{"compound": "B2O3-I", "method": "HSE06", "ε_inf": 2.64, "refr. index": 1.62, "Δn": 0.019, "optical reflectivity at photon energies below Eg": 0.056, "αe [Å³ per formula unit]": 3.86, "lab value": "refractive index 1.648 (hexagonal, at 589 nm), size of the birefringence 0.033 (hexagonal)"}
{"compound": "monoclinic SnGe3Se4", "space_group": "Pm", "method": "r2SCAN and r2SCAN+rVV10", "ε_inf": 13.5, "ionic dielectric constant": 9.17, "refr. index": 3.68, "Δn": 0.215, "optical reflectivity at photon energies below Eg": 0.328, "αe [Å³ per formula unit]": 37.8}
{"compound": "MnN2O2", "space_group": "P21/m", "method": "r2SCAN+rVV10 and HSE06", "remark": "has imaginary modes", "ε_inf": 3.42, "refr. index": 1.85, "Δn": 0.625, "optical reflectivity at photon energies below Eg": 0.089, "αe [Å³ per formula unit]": 8.24, "maximum polar-mode LO frequency ωLO [cm^-1]": 2417}
{"compound": "triclinic BaMg2(BO3)2", "space_group": "P-1", "method": "HSE06", "ε_inf": 2.53, "refr. index": 1.59, "Δn": 0.070, "optical reflectivity at photon energies below Eg": 0.052, "αe [Å³ per formula unit]": 12.2}